Simulation summary

Within r²SCAN, Hf6ON (space group R-3, rhombohedral) is found to have a first peak position above the first inflection point of 3.8 eV.
Within r²SCAN, Y4NCl5 (space group C2/m, monoclinic) is found to have a first peak position above the first inflection point of 0.5 eV.
Within r²SCAN, copper metavanadate (CuV2O6) (space group P-1, triclinic) is found to have a first peak position above the first inflection point of 0.4 eV.
chromium(II) diphosphate (Cr2P2O7) (space group C2/m, monoclinic) was studied in r²SCAN, where its first peak position above the first inflection point equals 3.6 eV.
MnCuO3F (space group C2/m, monoclinic) was studied in r²SCAN, where its first peak position above the first inflection point equals 1.7 eV.
Cu3Se2O6F2 (space group C2/m, monoclinic) was studied in r²SCAN, where its first peak position above the first inflection point equals 1.9 eV.
Nd4N2Cl3 (space group P-3m1, trigonal) was studied in r²SCAN, where its first peak position above the first inflection point equals 0.7 eV.
Within r²SCAN, GaMnO3F (space group Imma, orthorhombic) is found to have a first peak position above the first inflection point of 0.5 eV.
Within r²SCAN, Sc4NCl5 (space group C2/m, monoclinic) is found to have a first peak position above the first inflection point of 0.5 eV.
NaCuSO4F (space group C2/c, monoclinic) was studied in r²SCAN, where its first peak position above the first inflection point equals 1.9 eV.
Within r²SCAN, Zr4ON3 (space group Cmmm, orthorhombic) is found to have a first peak position above the first inflection point of 2.3 eV.
MgCrP2O7 (space group C2) was studied in r²SCAN, where its first peak position above the first inflection point equals 2.1 eV.
Within r²SCAN, nickel selenate (NiSeO4) (space group Cmcm, orthorhombic) is found to have a first peak position above the first inflection point of 0.5 eV.
Within r²SCAN, La2NBr2F (space group Ibam) is found to have a first peak position above the first inflection point of 3.2 eV.
CuY3O6 (space group P-1, triclinic) (element: O, hole: whole) was studied in r²SCAN, where its first peak position above the first inflection point equals 0.4 eV.
Within r²SCAN, Hf2ON (space group R-3m, rhombohedral) (element: N, hole: whole) is found to have a first peak position above the first inflection point of 1.7 eV.
crednerite MnCuO2 was studied in r²SCAN, where its first peak position above the first inflection point equals 2.6 eV.
Zn9Mn3P8O32 (space group P-1, triclinic) was studied in r²SCAN, where its first peak position above the first inflection point equals 1.3 eV.
Within r²SCAN, MnCrP2O8 (space group P2_1/m, monoclinic) is found to have a first peak position above the first inflection point of 0.9 eV.